DFT results

Compound	Space group	System	Method	Lowest zone-center optical phonon frequency (negative if imaginary) [cm⁻¹]
trigonal LaAl2Ge2	P-3m1, trigonal	-0.75% (0001) biaxial strain	PET-MAD-S 1.6 (machine-learned potential)	95.08
rhombohedral InGaO3	R-3, rhombohedral	+2% equibiaxial strain in (0001), other strain components zero	SevenNet-l3i5+D3(BJ) (machine-learned potential)	123.3
rhombohedral AlBN2	R3m, rhombohedral	+1% (0001) biaxial strain	r2SCAN	318.4
trigonal Ge5Si3	P3m1, trigonal	+0.5% (0001) biaxial strain	Tersoff (force field)	78.66